Calculated properties

Within HISS, S on O's site next to a vacancy of Ga in β-Ga2O3 (C2/m) (on the Ga site with 4 O neighbours at a mean 1.84 Å and the O site with 4 Ga neighbours at a mean 2.01 Å, net spin 1 μB at charge +2 and 0 μB at charge +1, in a metastable form at charge +2 and +1) (remark: it has rearranged away from the named sites; one charge is never the lowest (negative U); the same atoms are lower as another defect; the host also self-traps holes; such values missed their lab check) is found to have a vertical emission energy if radiative (hole capture at charge +1) of 0.94 eV and a vertical photoionization energy (hole release from charge +2) of 3.77 eV. Within HISS, Mo on the Al site (Mo_Al) in wurtzite AlN (net spin 1 μB at charge +2 and 2 μB at charge +1) (remark: such values missed their lab check) is found to have a vertical emission energy if radiative (electron capture at charge +2) of 3.90 eV, a vertical photoionization energy (electron release from charge +1) of 5.61 eV, a vertical emission energy if radiative (hole capture at charge +1) of 1.01 eV and a vertical photoionization energy (hole release from charge +2) of 2.72 eV. Within HISS, Al on the Hf site (Al_Hf) in HfO₂ (Pca2₁) (net spin 1 μB at charge 0 and 0 μB at charge -1) (remark: the same atoms are lower as another defect; such values missed their lab check) is found to have a vertical emission energy if radiative (electron capture at charge 0) of 3.75 eV, a vertical photoionization energy (electron release from charge -1) of 6.93 eV and a vertical photoionization energy (hole release from charge 0) of 3.22 eV. Within DD-r²SCAN, Tc on the Ti site (Tc_Ti) in rutile TiO₂ (net spin 0 μB at charge +3 and 1 μB at charge +2) (remark: depends on the cell's size; such values missed their lab check) is found to have a vertical emission energy if radiative (electron capture at charge +3) of 1.51 eV and a vertical photoionization energy (electron release from charge +2) of 3.27 eV. S on the O site (S_O) in ordered Hf₀.₅Zr₀.₅O₂ (Pc) (on the O site with 1 Hf + 2 Zr neighbours at a mean 2.11 Å, net spin 0 μB at charge 0 and 1 μB at charge -1, in a metastable form at charge 0) was studied in DD-r²SCAN (remark: the host also self-traps holes; such values missed their lab check), where its vertical emission energy if radiative (hole capture at charge -1) equals 4.77 eV. Within DD-r²SCAN, Ga on Al's site next to a vacancy of O in alpha-Al2O3 (R-3c) (net spin 0 μB at charge 0 and 1 μB at charge -1) (remark: such values missed their lab check) is found to have a vertical emission energy if radiative (electron capture at charge 0) of 0.25 eV, a vertical photoionization energy (electron release from charge -1) of 3.63 eV, a vertical emission energy if radiative (hole capture at charge -1) of 6.52 eV and a vertical photoionization energy (hole release from charge 0) of 9.90 eV. Within DFT (r2SCAN), C on the O site (C_O) in monoclinic ZrO₂ (P2₁/c) (on the O site with 3 Zr neighbours at a mean 2.09 Å, net spin 1 μB at charge +3 and 2 μB at charge +2) (remark: it has rearranged away from the named sites; one charge is never the lowest (negative U); the spin is unsure; the host also self-traps holes; such energies were too low in their lab check) is found to have a vertical emission energy if radiative (hole capture at charge +2) of 0.37 eV. Within DD-r²SCAN, the complex formed by an interstitial C atom and Al on a lattice site (Cᵢ–Al_Si) in diamond cubic Si (net spin 1 μB at charge 0 and 0 μB at charge -1, in a metastable form at charge 0) (remark: such values missed their lab check) is found to have a vertical emission energy if radiative (electron capture at charge 0) of 0.39 eV, a vertical photoionization energy (electron release from charge -1) of 0.59 eV, a vertical emission energy if radiative (hole capture at charge -1) of 0.56 eV and a vertical photoionization energy (hole release from charge 0) of 0.76 eV. Within HISS, the complex formed by Mg on the Si site and Be on the Si site (Mg_Si–Be_Si) in 4H-SiC (on the hexagonal site of Si and the hexagonal site of Si, net spin 2 μB at charge 0 and 1 μB at charge -1, in a metastable form at charge -1) (remark: the spin is unsure; such values missed their lab check) is found to have a vertical emission energy if radiative (electron capture at charge 0) of 2.31 eV, a vertical photoionization energy (electron release from charge -1) of 3.15 eV, a vertical emission energy if radiative (hole capture at charge -1) of 0.53 eV and a vertical photoionization energy (hole release from charge 0) of 1.37 eV.